Ti2NbZn3 in P4/mmm, tetragonal; MS0; density of states within about 0.2 eV of the Fermi energy 0.858 states/eV per atom
Rh4Co (001) surface in C2/m, monoclinic, 5.6 Å thick film; LDA; density of states within about 0.2 eV of the Fermi energy 2.108 states/eV per atom; spin polarisation near the Fermi level -1.04 %; largest on-site spin moment 1.518 μB
Mg2Sc2Zr (101) surface in I4/mmm, tetragonal, 9.5 Å thick film; LDA; density of states within about 0.2 eV of the Fermi energy 1.067 states/eV per atom
Ir7Rh2 in P-31m, trigonal; PBEsol; density of states within about 0.2 eV of the Fermi energy 1.012 states/eV per atom; arithmetic mean of the Voigt and Reuss shear moduli 226.1 GPa; aggregate Young's modulus Y (VRH) 563.1 GPa; elastic stiffness coefficient c11 697.6 GPa; elastic stiffness coefficient c12 220.5 GPa; elastic stiffness coefficient c13 188.4 GPa